(0 0 1) orthorhombic CoZr$_{3}$Ge$_{2}$ surface [Pnma], 15.6 Å slab by r2SCAN+rVV10 → work function Φ 4.13 eV
tetragonal GaFe$_{2}$Si [P4/mmm], aluminum at the iron position, 1 out of 16 by MACE-MPA-0 (machine-learned potential) → energy of substitution 0.95 eV